Computed values

The (100) surface of BaAu2InSn (I-4m2) (6.9 Å film) was studied in LDA, where its vacuum work function equals 3.90 eV.
The (11-20) surface plane of BaAu3Si (R3m) (10.1 Å film) was studied in HSE03 (remark: doubtful: the cells may differ in a second way, such as a distortion that only some of them made, so their differences needn't come from the stated change), where its vacuum work function equals 3.81 eV.
Within vdW-DF-C09, mercury incorporated on the aluminum sublattice in Mg4AlSn (P4/mmm) (1 in 4) (remark: doubtful: it includes the strain energy of another functional's geometry) is found to have an energy of substitution of -1.30 eV.
Within HSE06, a neutral sulfur-on-lead antisite defect (site 1 of 3) in Pb3Cd3S5Se (P1) (24-atom cell) is found to have a computed largest spacing between adjacent energy levels near the Fermi level of 1.489 eV and a computed energy gap between occupied and unoccupied states of 1.489 eV.
Cs2IrCl4Br2 (I4/mmm) was studied in LDA (remark: doubtful: it includes the strain energy of another functional's geometry), where its formation energy from the elements equals -1.38 eV per atom.
Within r2SCAN, the (11-20) surface plane of Mn2AuC (R-3m) (8.6 Å film) is found to have a total magnetic moment per atom of 1.61 Bohr magnetons per atom.
Within HSE06, a neutral nitrogen monovacancy in HfZrN2 (Pmmn) (32-atom cell, from the pure elements) (remark: doubtful: it includes the strain energy of another functional's geometry) is found to have an energy of formation of 3.52 eV.
TaW4Ge2Si8 (I4/mmm) was studied in optB88-vdW, where its DOS near E_F (about ±0.4 eV) equals 0.193 states/eV per atom.
The (100) surface plane of Zn6S5Te (C2) (5.8 Å film) was studied in PBEsol, where its E_vac − E_CBM equals 3.75 eV.
Bismuth incorporated on the silicon sublattice in Ca2GeSiN4 (I-4) (1 in 4) was studied in vdW-DF, where its computed largest spacing between adjacent energy levels near the Fermi level equals 1.294 eV and its computed energy gap between occupied and unoccupied states equals 0.118 eV.
Within r2SCAN, ZrMn6AlIn5 (P-6m2) is found to have a crystallographic density D_x of 6.991 g/cm³, an average nearest-neighbour interatomic distance of 2.781 Å, a lattice parameter a of 5.505 Å, a c of 9.250 Å and an average distance from In to its 6 nearest neighbors of 2.869 Å.
Within HISS, the (110) surface of Fe2Al (I41/amd) (6.3 Å film) is found to have a total magnetic moment per atom of 1.96 Bohr magnetons per atom.